[r2SCAN+rVV10] tetragonal Ti3Ge(110)/B2 NdZn(110) interface: work of separation W_sep = 2.30 J/m², shortest film–substrate distance = 2.54 angstrom, contact potential difference Φ(Ti3Ge) − Φ(NdZn) = 0.389 eV
[r2SCAN+rVV10 with HSE06 band edges] hexagonal MoSe2(0001) with a monoclinic Ag2SiS3(10-1) overlayer: ΔEv (Ag2SiS3 relative to MoSe2) = -0.815 eV, ΔEc (Ag2SiS3 relative to MoSe2) = 0.291 eV
[r2SCAN+rVV10 with HSE06 band edges] I4/mmm Ba2PbO4(001) on P41212 SiO2(001): ΔEv (Ba2PbO4 relative to SiO2) = 1.41 eV, ΔEc (Ba2PbO4 relative to SiO2) = -3.73 eV
[r2SCAN+rVV10] hexagonal Cd(0001)/hexagonal Ru(10-11) interface, fit 3: work of separation W_sep = 2.80 J/m², shortest film–substrate distance = 2.69 angstrom, contact potential difference Φ(Cd) − Φ(Ru) = -1.16 eV
[r2SCAN with HSE06 band edges] Rh3Cr gate electrode on a-ZrO2 (remark: a learned potential made the glass; doubtful): hole Schottky barrier = 3.37 eV
[r²SCAN] NiVTe2 [Pmna]: density ρ = 6.57 g/cm3, ΔE vs. competing phases = 14 meV atom⁻¹, cohesive energy = 3.88 eV atom⁻¹, D(EF) = 0.18 per eV per atom
[r2SCAN+rVV10] fcc Cu(111)/monoclinic Ga2Se3(010) interface, fit 2 (remark: this method failed a lab check: work of separation): work of separation W_sep = 1.33 J/m²
[r2SCAN+rVV10] Fm-3m NbC(100) on Pm-3m LaAlO3(110) (remark: this method failed a lab check: work of separation): work of separation W_sep = 1.28 J/m²
[r2SCAN+rVV10 with HSE06 band edges] Pnma NdBO3(011) on C2/m Ga2O3(100) (remark: 4f levels left out): ΔEv (NdBO3 relative to Ga2O3) = 0.850 eV, ΔEc (NdBO3 relative to Ga2O3) = 3.11 eV
[HSE06 with spin–orbit coupling] AlAs0.5625Sb0.4375/GaAs0.5Sb0.5 on GaAs0.5Sb0.5(001): ΔEc (GaAs0.5Sb0.5 relative to AlAs0.5625Sb0.4375) = -0.306 eV, ΔEv (AlAs0.5625Sb0.4375 relative to GaAs0.5Sb0.5) = -0.494 eV, computed Eg(AlAs0.5625Sb0.4375) = 1.55 eV, computed Eg(GaAs0.5Sb0.5) = 0.754 eV
[r2SCAN+rVV10] orthorhombic GaO2H(100)/tetragonal HgCdTe2(001) [zincblende (100)] interface: work of separation W_sep = 0.344 J/m², shortest film–substrate distance = 2.66 angstrom, interfacial dipole energy = -0.0431 eV
[r²SCAN] MgZrO3 [R3c]: B0 = 161 GPa
[r²SCAN] RuSi2 [Cmce], (101) surface: E_surf = 1.67 J/m²
[r2SCAN+rVV10 with HSE06 band edges] hexagonal CdSe(10-10) with a cubic InSb(110) overlayer: ΔEv (InSb relative to CdSe) = 1.25 eV
[r²SCAN] Nb3Pd on amorphous SiO2 (remark: a learned potential made the glass): Φm,eff = 4.29 eV, work function of the separated electrode = 4.02 eV, unrelaxed work of separation = 1.70 J/m²
[r2SCAN+rVV10] zinc-blende BN(110)/tetragonal Rb2HgO2(110) interface, fit 2: work of separation W_sep = 0.715 J/m², shortest film–substrate distance = 1.43 angstrom, interfacial dipole energy = 1.92 eV